Simulation summary

gas-phase dissociation SiF3(hfac) → SiF3 + hfac, hfac: hexafluoroacetylacetonato
functional: B2GP-PLYP-D3(BJ)//ωB97X-D3(BJ)
remark: not checked against measurements
ΔE_diss(0 K): 4.76 eV

methylated amorphous SiO2 (a model of SiOCH), with 2.8 Si-CH3 and 1.4 OH per nm², (tert-butylimido)tris(dimethylamido)tantalum adsorbed, 1.45 nm² cell
functional: rev-vdW-DF2//r2SCAN+rVV10
remark: not checked against measurements; one patch of a glass that a learned potential made; the slab may have a lower form
molecular adsorption energy (negative if bound): -0.90 eV

wurtzite GaN (No. 186), rhodium in an interstitial position, spin magnetic moments of 0 and 1 μB in charge states +3 and +2, respectively
functional: HISS
remark: such values missed their lab check
classical (Franck-Condon) emission energy for radiative electron capture at charge +3: 1.97 eV
vertical photoionization energy for electron emission from charge state +2: 3.78 eV
Eem for hole capture at q = +2 (vertical, if radiative): 0.28 eV
optical ionization energy (vertical) for hole detrapping from charge +3: 2.09 eV

vapor-phase conversion of RuCl2(CO)2 into RuH(NH2)Cl2(CO)2 via NH3 oxidative addition
functional: PW6B95-D3(BJ)//ωB97X-D3(BJ)
remark: the same calculation in ωB97M-V missed its lab check on activation energies
singlet TS enthalpy relative to isolated reactants (T = 298 K): 86.4 kJ/mol

amorphous In-Ga-Zn-O (In:Ga:Zn = 10:1:1), O atom (bonded to 3 In and 1 Zn; 2.82 Å from the defect) at an O vacancy (charge 0; the missing O was bonded to 2 In and 1 Zn; nearest metals In at 1.7 Å, In at 1.9 Å, Zn at 2.1 Å, In at 3.4 Å and In at 3.5 Å)
functional: DFT (r2SCAN)
remark: such values missed their lab check; a learned potential made the glass; it may ionize in a larger cell
¹⁷O quadrupole coupling C_Q (eQV_zz/h): 1.71 MHz
quadrupole asymmetry parameter η: 0.58

zincblende SiGe, cobalt in an interstitial position, ordered alloy, total magnetic moment 2 μB for q = +1 and 3 μB for q = 0
functional: DD-r2SCAN
generalised configuration coordinate offset ΔQ between the +1 and 0 charge states: 0.35 amu^½ Å
peak atomic displacement for the +1/0 charge-state pair: 0.02 Å

Al–F bond cleavage (Al(N(CH3)2)2F* → Al(N(CH3)2)2* + F*) on the Al termination of γ-TiAl(110)
functional: optB88-vdW//rev-vdW-DF2
remark: this method puts whole depositions too far uphill
reaction energy relative to isolated adsorbed species, without coadsorbate interactions: 0.51 eV

C (Fd-3m), in tension along [210], other stresses relaxed
functional: DFT (r2SCAN)
remark: past the first instability in r2SCAN
true tensile stress at 20% strain: 127.0 GPa
true tensile stress at 22.5% strain: 129.6 GPa
true tensile stress at 25% strain: 129.6 GPa
true tensile stress at 27.5% strain: 127.1 GPa
true tensile stress at 30% strain: 122.0 GPa